Calculated properties

According to PBEsol, rhombohedral In3GaAsSb3 (11-20) in R3m, #160 (8.9-Å-thick slab) has an E_vac − E_VBM of 4.66 eV.